Computed values

gas-phase dissociation BMe2(OiPr) → BMe2 + OiPr | r²SCAN-D4//ωB97X-D3(BJ) (remark: not checked against measurements) | bond dissociation energy (BDE) at 0 K: 5.54 eV
the reaction CH2C(O)CHC(CH2)O* → CH2C(O)CHC(CH)O* + H* on Ru(10-11) | optB88-vdW//rev-vdW-DF2 (remark: the same calculation in rev-vdW-DF2 missed its lab check) | forward barrier E_a,fwd, referenced to the adsorbed reactant: 0.98 eV
monoclinic Ga2O3, N_i, charge +1, spin 1, about Cs symmetry, nucleus: O with 1 N at 1.22 Å and 1 Ga at 2.01 Å, 1.22 Å from the atom with the most spin | HSE06 | ¹⁷O principal hyperfine coupling constant (smallest in magnitude): 28.1 MHz | ¹⁷O principal hyperfine coupling constant (middle by magnitude): -45.3 MHz | principal component of A(¹⁷O) with the largest absolute value: -78.2 MHz | core spin-polarisation contribution to A_iso(¹⁷O): 48.3 MHz
α-cristobalite SiO2(101) with 4.9 Q3 silanols (single Si-OH) per nm², reaction O-Mg(C5H5)* + NH3 → O-Mg(NH2)* + CpH (co-reactant's ligand exchange; following O-H* + MgCp2 → O-Mg(C5H5)* + CpH; the grafted Mg is bonded to one O and one OH of the surface), in-plane supercell area 1.63 nm² | r²SCAN+rVV10 (remark: this method missed its lab check on barriers) | activation energy from the adsorbed state: 1.42 eV | E_TS relative to separated reactants: 0.29 eV
gaseous NbF2, name: niobium difluoride | ωB97X-D3(BJ) | E_ZPE: 0.087 eV
a-InGaZnO4 (cooling rate 270 K/ps), O atom (bonded to 2 In and 2 Zn; 3.23 Å from the defect) at an O vacancy holding two H (charge 0; as two H on metals; the missing O was bonded to 3 Zn; nearest metals Zn at 1.6 Å, Zn at 2.1 Å, Zn at 2.3 Å, Zn at 3.1 Å and In at 3.7 Å) | HSE06 on r²SCAN geometries (remark: such values missed their lab check; a learned potential made the glass) | ¹⁷O quadrupolar coupling constant C_Q: -2.03 MHz
Si-I, Se_Si, q = +2, no scattering by free electrons or holes | HSE06 (partly with r²SCAN force constants) + T-matrix and Boltzmann transport (remark: the same calculation in r2SCAN missed its lab check on dopants that give free carriers; from a small supercell, whose images affect the defect strongly) | defect concentration giving Δκ_L/κ_L,0 = −10% at 300 K: 6.7e+18 cm⁻³ | defect concentration giving Δκ_L/κ_L,0 = −50% at 300 K: 1.3e+20 cm⁻³
Ti on Zn's site with added H near the interface of amorphous Al2O3 on amorphous InGaZn4O7, 2.3 Å into the amorphous InGaZn4O7 from interface 1 | TASK (remark: one site in one model; shallow levels aren't counted; includes a wider rearrangement of the stack; a lower state of another sort isn't counted) | energetically favored charge state with the Fermi level at the top of the valence band of amorphous InGaZn4O7: 3 e | q at E_F = E_CBM of amorphous InGaZn4O7: 1 e
rhombohedral Bi3SbTe6 (R-3m, No. 166), Al_i, alloy with ordered site occupancies, growth conditions best suited to forming the defect, μ_Al − μ_Al(elemental) = -1.02 eV | r²SCAN+rVV10 with HSE06 band edges (remark: a lower state may be missing; not checked against measurements) | formation energy (charge +3, Fermi level at VBM): 0.02 eV | formation energy (charge +1, Fermi level at VBM): 0.78 eV | defect formation energy E^f for a mid-gap Fermi level: 1.06 eV
monoclinic hafnium zirconium oxide (HfZrO4) (Pc, No. 7), Cu_Hf, ferroelectric orthorhombic phase with alternating (001) planes of Hf and Zr, q = -2, S = 1/2, near-C1 symmetry | HSE06 | spin population summed over all Cu atoms: 0.78 electrons | spin population summed over all Hf atoms: 0.00 electrons | spin population summed over all O atoms: 0.21 electrons | spin population summed over all Zr atoms: 0.00 electrons
amorphous oxide with a metal composition of In:Ga:Zn = 4:2:3, O atom (neighbours In at 2.11 Å (which has 5 O), In at 2.14 Å (6 O), In at 2.18 Å (5 O); 2.56 Å from the defect) at an O vacancy (charge +2; the missing O was bonded to 1 In, 2 Ga and 1 Zn; nearest metals In at 2.2 Å, Ga at 2.2 Å, Ga at 2.4 Å, Zn at 3.1 Å and Ga at 3.2 Å) | HSE06 on r²SCAN geometries (remark: such values missed their lab check; a learned potential made the glass; the structure isn't a minimum in HSE06) | ¹⁷O quadrupolar coupling constant C_Q: 5.07 MHz | electric-field-gradient (EFG) asymmetry η: 0.47
free-standing HfO2 slab (parent phase: polar orthorhombic Pca21, orientation: (101), cation layers: 8), polar c direction, ε_∥ = +1.5% (biaxial), both faces bare | r²SCAN+rVV10 (remark: not checked against measurements; it may have no barrier to the lower form; only metastable) | mean cation q_Bader (cation layer 1 from the +P face): 2.57 e | mean cation q_Bader (cation layer 2 from the +P face): 2.64 e | mean cation q_Bader (cation layer 3 from the +P face): 2.66 e | mean cation q_Bader (cation layer 4 from the +P face): 2.67 e | mean cation q_Bader (cation layer 5 from the +P face): 2.66 e | mean cation q_Bader (cation layer 6 from the +P face): 2.67 e
the gas-phase reaction [Ga(NH2)3]2 → 2 Ga(NH2)3 | a collision-limit estimate on ωB97M(2)//PBE0-D3(BJ) (remark: not checked against measurements) | upper-limit estimate of log10(k_∞ / s⁻¹) at T = 200 °C: 0.8 | upper-limit estimate of log10(k_∞ / s⁻¹) at T = 300 °C: 4.0 | upper-limit estimate of log10(k_∞ / s⁻¹) at T = 400 °C: 6.2
Si substituting for one Rh atom at a depth of 4.0 Å in Rh(110) | r²SCAN+rVV10 on rescaled rev-vdW-DF2 geometries (remark: the same calculation in rev-vdW-DF2 missed its lab check on pure metals) | formation energy of substitutional Si on the Rh site (referenced to the elemental solids): -1.50 eV | E_seg (vs. equivalent site 5.2 Å deep, negative when this site is preferred): -0.04 eV
CHCHO* → C2H2* + O* on Ir(211) | r²SCAN+rVV10//rev-vdW-DF2 (remark: the same calculation in rev-vdW-DF2 missed its lab check) | forward barrier E_a,fwd, referenced to the adsorbed reactant: 0.89 eV
7.6×10²⁰ cm⁻³ Ga-doped SiC (polytype 3C, F-43m, Si-site dopant fraction 1.56%), periodic charge-neutral doping, pristine r2SCAN lattice constants, SOC not included | r2SCAN (remark: not checked against measurements; one dopant per cell can't show mixed charge states) | number of free holes per dopant atom: 1
N on O's site in amorphous In-Ga-Zn oxide (In:Ga:Zn = 1:2:1), at an O site originally bonded to Ga at 1.84 Å, Zn at 1.92 Å, In at 2.10 Å | HSE06 (remark: a learned potential made the glass; not checked against measurements, and a related check on crystals missed; a single hole may be bound too weakly; one site in one model) | donor ionization energy (0/+): 1.63 eV | trap level E_t − E_v (0/+): 1.18 eV
one substitutional nickel atom on the molybdenum sublattice 0.1 Å beneath the Mo/Si-terminated (110) facet of tetragonal-phase MoSi2 | RPBE on rescaled rev-vdW-DF2 geometries (remark: the same calculation in rev-vdW-DF2 missed its lab check on pure metals) | substitution energy relative to bulk Mo and ferromagnetic bulk Ni: -0.53 eV | E_seg (vs. equivalent site 4.6 Å deep, negative when this site is preferred): -2.61 eV
an adlayer of CH3O on Mo(111), 1.2 nm² cell | r²SCAN+rVV10//rev-vdW-DF2 (remark: the surface itself rearranges) | mean energy of formation per adspecies at a surface density of 11.6 nm⁻², relative to CH4(g), H2O(g) and H2(g): 0.23 eV | mean energy of formation per adspecies at a surface density of 13.3 nm⁻², relative to CH4(g), H2O(g) and H2(g): 0.56 eV
interstitial H in a non-crystalline In-Ga-Zn mixed oxide (In:Ga:Zn = 1:1:2 by moles of metal), sample-averaged value | r2SCAN (remark: a learned potential made the glass; not checked against measurements; the RPA puts such levels lower in energy; some of its traps are shallow in r2SCAN, and may ionise in a larger cell) | CTL (+1/-1) depth from the CBM, most stable site at each charge: -0.68 eV
B in place of one Ni atom 5.0 Å below the Ni/Si-terminated NiSi(010) surface, axes b < a < c | RPBE on rescaled rev-vdW-DF2 geometries (remark: the same calculation in rev-vdW-DF2 missed its lab check on pure metals) | substitutional formation energy E_f (μ_B from gaseous BH3 minus 3/2 H2, μ_Ni from ferromagnetic solid Ni): 2.00 eV
calcium-doped ZrO2, monoclinic P21/c polymorph, 3.12% cation-site substitution, 1.56% of O sites vacant as compensation, coherent with the (001) plane of the polar phase at +2% biaxial strain, in its own most stable orientation, one SQS supercell (Zr31CaO63) | PBEsol (remark: not checked against measurements) | short lattice constant of the pseudocubic cell: 5.156 Å | intermediate-length cell edge in the pseudocubic setting: 5.158 Å | longest edge of the pseudocubic cell: 5.364 Å
MeOH adsorbed on fluorinated anatase TiO2(101), with 5.2 terminal F and 5.2 bridging F per nm², undissociated, 0.86 molecules/nm² | rev-vdW-DF2//r²SCAN+rVV10 (remark: not checked against measurements) | adsorption energy, negative when adsorption is favourable: -0.46 eV
bare (100) face of TiN, reaction [C4H7O]* + Mo(PhEt)2 → [C4H7O]Mo(PhEt)* + PhEt (Mo(PhEt)2 = bis(ethylbenzene)molybdenum) at a full inhibitor layer of butanal (bound by butanal → C4H7O* + ½ H2; 5.6 per nm²), in-plane cell area 1.78 nm² | optB88-vdW//r²SCAN+rVV10 (remark: not checked against measurements; a higher saddle may lie on the way; from a constrained structure, not a true saddle) | E_TS relative to the separated reactants: 3.83 eV